Simulation summary

## a-InZnO (In:Zn = 1:3), Zn atom (bonded to 4 O; 2.38 Å from the defect) at interstitial H (charge +1; as a hydroxyl; nearest metals Zn at 2.4 Å, Zn at 2.5 Å, Zn at 2.6 Å, In at 2.7 Å and Zn at 2.8 Å)
r2SCAN meta-GGA results
remark: not checked against measurements; a learned potential made the glass; includes a lasting rearrangement of the glass; without the cell's charged background, about 0.2 eV higher per unit of positive charge; with the core hole its sign may differ
initial-state Zn 1s binding-energy shift (relative to its element's mean in the defect-free film): 0.37 eV
initial-state Zn 1s binding-energy shift (relative to the same atom without the defect): 0.17 eV

## amorphous In-Ga-Zn oxide (In:Ga:Zn = 5:1:3), Zn atom (bonded to 4 O; 3.56 Å from the defect) at interstitial H (charge +1; as a hydroxyl; nearest metals Zn at 2.2 Å, Ga at 2.5 Å, In at 2.7 Å, In at 2.7 Å and In at 2.7 Å)
r2SCAN meta-GGA results
remark: not checked against measurements; a learned potential made the glass; the structure isn't a minimum in HSE06; without the cell's charged background, about 0.2 eV higher per unit of positive charge; with the core hole its sign may differ
initial-state Zn 1s binding-energy shift (relative to its element's mean in the defect-free film): 0.25 eV
initial-state Zn 1s binding-energy shift (relative to the same atom without the defect): 0.07 eV

## a-InZnO (In:Zn = 1:5), Zn atom (bonded to 4 O; to 5 O without the defect; 2.62 Å from the defect) at interstitial H (charge -1; as H on metal; nearest metals Zn at 1.7 Å, Zn at 1.9 Å, In at 2.5 Å, Zn at 2.6 Å and Zn at 2.7 Å)
r2SCAN meta-GGA results
remark: not checked against measurements; a learned potential made the glass; usually not the lowest form at this charge; without the cell's charged background, about 0.2 eV higher per unit of positive charge; with the core hole its sign may differ
initial-state Zn 1s binding-energy shift (relative to its element's mean in the defect-free film): 0.11 eV
initial-state Zn 1s binding-energy shift (relative to the same atom without the defect): 0.32 eV

## amorphous In-Ga-Zn-O (In:Ga:Zn = 1:1:4), Zn atom (bonded to 4 O; 3.13 Å from the defect) at interstitial H (charge -1; as a hydroxyl; nearest metals In at 2.5 Å, Zn at 2.7 Å, Zn at 2.7 Å, Zn at 2.7 Å and Zn at 2.7 Å)
r2SCAN meta-GGA results
remark: not checked against measurements; a learned potential made the glass; metals trap two of the electrons, and in HSE06 such forms are almost never as stable as charge +1; includes a lasting rearrangement of the glass; without the cell's charged background, about 0.2 eV higher per unit of positive charge; with the core hole its sign may differ
initial-state Zn 1s binding-energy shift (relative to its element's mean in the defect-free film): -0.05 eV
initial-state Zn 1s binding-energy shift (relative to the same atom without the defect): -0.27 eV

## amorphous In-Ga-Zn-O (In:Ga:Zn = 1:3:2), Zn atom (bonded to 4 O; 3.44 Å from the defect) at interstitial H (charge -1; as H on metal; nearest metals Ga at 1.5 Å, Zn at 2.5 Å, In at 2.5 Å, Ga at 3.0 Å and Zn at 3.4 Å)
r2SCAN meta-GGA results
remark: not checked against measurements; a learned potential made the glass; usually not the lowest form at this charge; without the cell's charged background, about 0.2 eV higher per unit of positive charge; with the core hole its sign may differ
initial-state Zn 1s binding-energy shift (relative to its element's mean in the defect-free film): -0.56 eV
initial-state Zn 1s binding-energy shift (relative to the same atom without the defect): 0.03 eV

## amorphous In-Zn oxide (In:Zn = 1:2), Zn atom (bonded to 5 O; 3.65 Å from the defect) at an O vacancy holding one H (charge +1; as H on metal; the missing O was bonded to 2 In and 2 Zn; nearest metals Zn at 1.9 Å, In at 2.1 Å, In at 2.3 Å, Zn at 2.9 Å and Zn at 3.5 Å)
r2SCAN meta-GGA results
remark: not checked against measurements; a learned potential made the glass; without the cell's charged background, about 0.2 eV higher per unit of positive charge; with the core hole its sign may differ
initial-state Zn 1s binding-energy shift (relative to its element's mean in the defect-free film): 0.04 eV
initial-state Zn 1s binding-energy shift (relative to the same atom without the defect): 0.08 eV

## a-GaZnO (Ga:Zn = 1:2), Zn atom (bonded to 4 O; 3.85 Å from the defect) at interstitial H (charge -1; as a hydroxyl; nearest metals Zn at 2.4 Å, Ga at 2.4 Å, Zn at 2.4 Å, Zn at 2.7 Å and Zn at 2.7 Å)
r2SCAN meta-GGA results
remark: not checked against measurements; a learned potential made the glass; metals trap two of the electrons, and in HSE06 such forms are almost never as stable as charge +1; without the cell's charged background, about 0.2 eV higher per unit of positive charge; with the core hole its sign may differ
initial-state Zn 1s binding-energy shift (relative to its element's mean in the defect-free film): 0.00 eV
initial-state Zn 1s binding-energy shift (relative to the same atom without the defect): -0.14 eV

## low-density a-InGaZnO₄ model with ρ = 5.53 g·cm⁻³, Zn atom (bonded to 4 O; 3.24 Å from the defect) at interstitial H (charge -1; as H on metal; nearest metals Zn at 1.7 Å, Ga at 1.8 Å, Zn at 2.2 Å, Ga at 2.9 Å and Ga at 3.1 Å)
r2SCAN meta-GGA results
remark: not checked against measurements; a learned potential made the glass; usually not the lowest form at this charge; without the cell's charged background, about 0.2 eV higher per unit of positive charge; with the core hole its sign may differ
initial-state Zn 1s binding-energy shift (relative to its element's mean in the defect-free film): 0.09 eV
initial-state Zn 1s binding-energy shift (relative to the same atom without the defect): -0.02 eV

## amorphous In-Ga-Zn oxide (In:Ga:Zn = 5:1:6), Zn atom (bonded to 4 O; to 5 O without the defect; 2.00 Å from the defect) at an O vacancy (charge +2; the missing O was bonded to 2 In and 2 Zn; nearest metals Zn at 2.0 Å, Zn at 2.4 Å, In at 2.4 Å, In at 2.7 Å and Zn at 3.0 Å)
r2SCAN meta-GGA results
remark: not checked against measurements; a learned potential made the glass; without the cell's charged background, about 0.2 eV higher per unit of positive charge; with the core hole its sign may differ
initial-state Zn 1s binding-energy shift (relative to its element's mean in the defect-free film): 0.39 eV
initial-state Zn 1s binding-energy shift (relative to the same atom without the defect): 0.59 eV

## amorphous In-Ga-Zn-O (In:Ga:Zn = 4:2:3), Zn atom (bonded to 4 O; 3.19 Å from the defect) at interstitial H (charge -1; as a hydroxyl; nearest metals Zn at 2.3 Å, Zn at 2.5 Å, Zn at 2.7 Å, In at 2.7 Å and In at 2.8 Å)
r2SCAN meta-GGA results
remark: not checked against measurements; a learned potential made the glass; it may ionize in a larger cell; metals trap two of the electrons, and in HSE06 such forms are almost never as stable as charge +1; without the cell's charged background, about 0.2 eV higher per unit of positive charge; with the core hole its sign may differ
initial-state Zn 1s binding-energy shift (relative to its element's mean in the defect-free film): -0.11 eV
initial-state Zn 1s binding-energy shift (relative to the same atom without the defect): 0.11 eV

## amorphous In-Ga-Zn-O (In:Ga:Zn = 1:3:6), Zn atom (bonded to 5 O; 3.41 Å from the defect) at an O vacancy (charge 0; the missing O was bonded to 1 Ga and 3 Zn; nearest metals Ga at 1.6 Å, Zn at 1.6 Å, Zn at 1.9 Å, Zn at 2.5 Å and Zn at 3.3 Å)
r2SCAN meta-GGA results
remark: not checked against measurements; a learned potential made the glass; with the core hole its sign may differ
initial-state Zn 1s binding-energy shift (relative to its element's mean in the defect-free film): -0.09 eV
initial-state Zn 1s binding-energy shift (relative to the same atom without the defect): -0.01 eV

## amorphous In-Ga-Zn-O (In:Ga:Zn = 2:1:2), Zn atom (bonded to 4 O; 3.05 Å from the defect) at interstitial H (charge +1; as a hydroxyl; nearest metals Zn at 2.5 Å, Zn at 2.6 Å, In at 2.8 Å, Zn at 2.9 Å and Zn at 3.0 Å)
r2SCAN meta-GGA results
remark: not checked against measurements; a learned potential made the glass; without the cell's charged background, about 0.2 eV higher per unit of positive charge; with the core hole its sign may differ
initial-state Zn 1s binding-energy shift (relative to its element's mean in the defect-free film): 0.00 eV
initial-state Zn 1s binding-energy shift (relative to the same atom without the defect): 0.04 eV

## amorphous In-Ga-Zn oxide (In:Ga:Zn = 1:2:1), Zn atom (bonded to 4 O; 3.34 Å from the defect) at interstitial H (charge -1; as a hydroxyl; nearest metals Ga at 2.3 Å, In at 2.5 Å, Ga at 2.6 Å, In at 2.8 Å and Ga at 2.9 Å)
r2SCAN meta-GGA results
remark: not checked against measurements; a learned potential made the glass; it may ionize in a larger cell; metals trap two of the electrons, and in HSE06 such forms are almost never as stable as charge +1; includes a lasting rearrangement of the glass; without the cell's charged background, about 0.2 eV higher per unit of positive charge; with the core hole its sign may differ
initial-state Zn 1s binding-energy shift (relative to its element's mean in the defect-free film): 0.11 eV
initial-state Zn 1s binding-energy shift (relative to the same atom without the defect): -0.31 eV

## amorphous In-Ga-Zn oxide (In:Ga:Zn = 3:1:1), Zn atom (bonded to 5 O; to 4 O without the defect; 3.71 Å from the defect) at an O vacancy (charge 0; the missing O was bonded to 2 In and 1 Zn; nearest metals In at 1.7 Å, Zn at 1.8 Å, In at 1.9 Å, In at 3.3 Å and Zn at 3.3 Å)
r2SCAN meta-GGA results
remark: not checked against measurements; a learned potential made the glass; it may ionize in a larger cell; includes a lasting rearrangement of the glass; with the core hole its sign may differ
initial-state Zn 1s binding-energy shift (relative to its element's mean in the defect-free film): -0.25 eV
initial-state Zn 1s binding-energy shift (relative to the same atom without the defect): -0.10 eV

## amorphous Ga-Zn oxide (Ga:Zn = 1:5), Zn atom (bonded to 3 O; to 4 O without the defect; 2.54 Å from the defect) at an O vacancy (charge +2; the missing O was bonded to 4 Zn; nearest metals Zn at 2.4 Å, Zn at 2.5 Å, Zn at 2.5 Å, Zn at 2.7 Å and Zn at 3.6 Å)
r2SCAN meta-GGA results
remark: not checked against measurements; a learned potential made the glass; without the cell's charged background, about 0.2 eV higher per unit of positive charge; with the core hole its sign may differ
initial-state Zn 1s binding-energy shift (relative to its element's mean in the defect-free film): 1.45 eV
initial-state Zn 1s binding-energy shift (relative to the same atom without the defect): 1.18 eV

## amorphous In-Ga-Zn-O (In:Ga:Zn = 1:1:2), Zn atom (bonded to 4 O; 3.56 Å from the defect) at an O vacancy (charge +2; the missing O was bonded to 1 In, 1 Ga and 2 Zn; nearest metals Zn at 1.7 Å, In at 2.3 Å, Ga at 2.5 Å, Zn at 3.1 Å and Zn at 3.3 Å)
r2SCAN meta-GGA results
remark: not checked against measurements; a learned potential made the glass; includes a lasting rearrangement of the glass; without the cell's charged background, about 0.2 eV higher per unit of positive charge; with the core hole its sign may differ
initial-state Zn 1s binding-energy shift (relative to its element's mean in the defect-free film): -0.24 eV
initial-state Zn 1s binding-energy shift (relative to the same atom without the defect): 0.29 eV

## a-GaZnO (Ga:Zn = 2:1), Zn atom (bonded to 4 O; 2.50 Å from the defect) at an O vacancy holding two H (charge +2; as one H on metal and a hydroxyl; the missing O was bonded to 3 Ga; nearest metals Ga at 1.6 Å, Ga at 2.0 Å, Ga at 2.3 Å, Zn at 3.1 Å and Ga at 3.2 Å)
r2SCAN meta-GGA results
remark: not checked against measurements; a learned potential made the glass; without the cell's charged background, about 0.2 eV higher per unit of positive charge; with the core hole its sign may differ
initial-state Zn 1s binding-energy shift (relative to its element's mean in the defect-free film): 0.82 eV
initial-state Zn 1s binding-energy shift (relative to the same atom without the defect): 0.92 eV

## amorphous In-Ga-Zn-O (In:Ga:Zn = 2:1:1), Zn atom (bonded to 4 O; 3.84 Å from the defect) at an O vacancy holding one H (charge +1; as H on metal; the missing O was bonded to 2 Ga and 1 Zn; nearest metals Ga at 1.8 Å, Zn at 1.9 Å, Ga at 2.6 Å, Ga at 2.7 Å and Ga at 3.7 Å)
r2SCAN meta-GGA results
remark: not checked against measurements; a learned potential made the glass; without the cell's charged background, about 0.2 eV higher per unit of positive charge; with the core hole its sign may differ
initial-state Zn 1s binding-energy shift (relative to its element's mean in the defect-free film): -0.29 eV
initial-state Zn 1s binding-energy shift (relative to the same atom without the defect): -0.06 eV

## amorphous In-Ga-Zn-O (In:Ga:Zn = 2:2:1), Zn atom (bonded to 5 O; to 6 O without the defect; 2.67 Å from the defect) at interstitial H (charge -1; as a hydroxyl; nearest metals Zn at 2.3 Å, Zn at 2.4 Å, Ga at 2.7 Å, Zn at 2.7 Å and Ga at 2.7 Å)
r2SCAN meta-GGA results
remark: not checked against measurements; a learned potential made the glass; the structure isn't a minimum in HSE06; metals trap two of the electrons, and in HSE06 such forms are almost never as stable as charge +1; without the cell's charged background, about 0.2 eV higher per unit of positive charge; with the core hole its sign may differ
initial-state Zn 1s binding-energy shift (relative to its element's mean in the defect-free film): 0.19 eV
initial-state Zn 1s binding-energy shift (relative to the same atom without the defect): 0.27 eV

## a-GaZnO (Ga:Zn = 1:1), Zn atom (with a share of the trapped electrons; neighbours O at 1.92 and 1.93 Å; nearest metal Zn at 2.44 Å; 4.16 Å from the defect) at interstitial H (charge -1; as a hydroxyl; nearest metals Ga at 2.4 Å, Zn at 2.4 Å, Zn at 2.7 Å, Zn at 3.1 Å and Zn at 3.2 Å)
r2SCAN meta-GGA results
remark: not checked against measurements; a learned potential made the glass; metals trap two of the electrons, and in HSE06 such forms are almost never as stable as charge +1; includes a lasting rearrangement of the glass; without the cell's charged background, about 0.2 eV higher per unit of positive charge; with the core hole its sign may differ
initial-state Zn 1s binding-energy shift (relative to its element's mean in the defect-free film): 1.16 eV
initial-state Zn 1s binding-energy shift (relative to the same atom without the defect): 0.46 eV

## amorphous In-Ga-Zn oxide (In:Ga:Zn = 3:1:2), Zn atom (bonded to 4 O; 3.23 Å from the defect) at interstitial H (charge -1; as H on metal; nearest metals Zn at 1.7 Å, In at 2.0 Å, Ga at 2.9 Å, Zn at 2.9 Å and Zn at 3.2 Å)
r2SCAN meta-GGA results
remark: not checked against measurements; a learned potential made the glass; usually not the lowest form at this charge; without the cell's charged background, about 0.2 eV higher per unit of positive charge; with the core hole its sign may differ
initial-state Zn 1s binding-energy shift (relative to its element's mean in the defect-free film): -0.40 eV
initial-state Zn 1s binding-energy shift (relative to the same atom without the defect): 0.28 eV

## amorphous In-Ga-Zn-O (In:Ga:Zn = 2:1:3), Zn atom (bonded to 5 O; to 4 O without the defect; 3.57 Å from the defect) at an O vacancy (charge +2; the missing O was bonded to 2 In, 1 Ga and 1 Zn; nearest metals In at 2.2 Å, Ga at 2.3 Å, In at 2.3 Å, Zn at 2.9 Å and Zn at 3.4 Å)
r2SCAN meta-GGA results
remark: not checked against measurements; a learned potential made the glass; includes a lasting rearrangement of the glass; without the cell's charged background, about 0.2 eV higher per unit of positive charge; with the core hole its sign may differ
initial-state Zn 1s binding-energy shift (relative to its element's mean in the defect-free film): 0.15 eV
initial-state Zn 1s binding-energy shift (relative to the same atom without the defect): -0.08 eV

## a-GaZnO (Ga:Zn = 5:1), Zn atom (bonded to 4 O; to 5 O without the defect; 3.94 Å from the defect) at an O vacancy (charge 0; the missing O was bonded to 3 Ga; nearest metals Ga at 1.5 Å, Ga at 1.6 Å, Ga at 2.2 Å, Ga at 3.4 Å and Ga at 3.7 Å)
r2SCAN meta-GGA results
remark: not checked against measurements; a learned potential made the glass; with the core hole its sign may differ
initial-state Zn 1s binding-energy shift (relative to its element's mean in the defect-free film): 0.09 eV
initial-state Zn 1s binding-energy shift (relative to the same atom without the defect): 0.16 eV

## a-InZnO (In:Zn = 1:1), Zn atom (bonded to 4 O; 3.24 Å from the defect) at an O vacancy (charge +2; the missing O was bonded to 1 In and 3 Zn; nearest metals Zn at 1.9 Å, In at 2.1 Å, Zn at 2.2 Å, Zn at 3.1 Å and Zn at 3.2 Å)
r2SCAN meta-GGA results
remark: not checked against measurements; a learned potential made the glass; without the cell's charged background, about 0.2 eV higher per unit of positive charge; with the core hole its sign may differ
initial-state Zn 1s binding-energy shift (relative to its element's mean in the defect-free film): 0.21 eV
initial-state Zn 1s binding-energy shift (relative to the same atom without the defect): -0.03 eV